Computed values

[a hydrogen-like model (on r²SCAN's band mass)] spinel Mg₂GeO₄, Au interstitial defect (Auᵢ) (remark: a hydrogen-like estimate): defect's donor level, below the conduction-band bottom = 0.07 eV
[r²SCAN+rVV10, against HSE06's band edges] GeSe2 in Fdd2, As on Se's site: defect's donor level, below the conduction-band bottom = 1.52 eV, defect's acceptor level, above the valence-band top = 1.65 eV, defect's deepest level, from the nearer band edge = 0.96 eV, peak of the defect's emission = 1.36 eV, defect's classical barrier to capture = 1.60 eV
[r²SCAN, against HSE06's band edges] La2W2O9 in P-1, interstitial Ag: defect's donor level, below the conduction-band bottom = 0.20 eV, defect's deepest level, from the nearer band edge = 1.70 eV, defect's acceptor level, above the valence-band top = 4.43 eV
[r²SCAN, against HSE06's band edges] BaCaSi in Pnma, interstitial Zn: defect's donor level, below the conduction-band bottom = 0.02 eV, defect's deepest level, from the nearer band edge = 0.15 eV
[r²SCAN, against HSE06's band edges] wurtzite ZnSe in P63mc, Sb on Se's site: defect's donor level, below the conduction-band bottom = 2.07 eV, defect's acceptor level, above the valence-band top = 0.98 eV, defect's deepest level, from the nearer band edge = 0.98 eV
[r²SCAN, against HSE06's band edges] Si19Te8 in R3c, Sb on Te's site: defect's donor level, below the conduction-band bottom = 1.03 eV, defect's deepest level, from the nearer band edge = 0.38 eV, dopant acceptor level above the valence-band top = 0.38 eV
[r²SCAN, against HSE06's band edges] delta′-SrSiO₃, P interstitial defect (Pᵢ): defect's donor level, below the conduction-band bottom = 3.06 eV, defect's acceptor level, above the valence-band top = 4.25 eV, defect's deepest level, from the nearer band edge = 3.21 eV
[r²SCAN+rVV10, against HSE06's band edges] ZnHg₂Se₃ in No. 9, Se self-interstitial (Seᵢ): defect's donor level, below the conduction-band bottom = 0.25 eV, defect's deepest level, from the nearer band edge = 0.25 eV